First-principles data

1. AbbA BaaB-stacked GaSe-type In2SeTe bilayer, upper layer Se-In-In-Te and lower layer Te-In-In-Se from the bottom, site order: bottom to top, uppercase = anion: rev-vdW-DF2 (remark: not checked against measurements) VB edge position relative to E_vac on the upper side -5.412 eV, conduction-band minimum (CBM) measured from the upper-surface vacuum level -4.598 eV
2. S/Mo(211) with 6.2 S atoms nm⁻² adsorbed on the originally clean surface, reaction 1/2 S2(g) → S(surface), cell area 0.97 nm²: r2SCAN+rVV10 (remark: this method missed its lab check; r2SCAN+rVV10's magnetism here may be an artefact) mean differential reaction energy over the range from zero to this coverage -3.70 eV, incremental reaction energy, averaged from 4.1 per nm² up to this coverage -3.45 eV